Simulation summary

- ordered Ga$_{0.25}$Al$_{0.75}$As (P$\bar{3}$m1): PBEsol (remark: without LO-TO splitting) top zone-centre optical mode 349 cm^-1